DFT results

DD-RSH-CAM run on 3C-SiC in F4̄3m, #216, lanthanum on the silicon site (La_Si) finished: distance from the La atom to its nearest neighbour, C (charge +1) = 2.30 Å, displacement of the La atom from the lattice site (charge +1) = 0.22 Å, distance from the La atom to its nearest neighbour, C (charge 0) = 2.29 Å, displacement of the La atom from the lattice site (charge 0) = 0.22 Å, distance from the La atom to its nearest neighbour, C (charge -1) = 2.29 Å, displacement of the La atom from the lattice site (charge -1) = 0.02 Å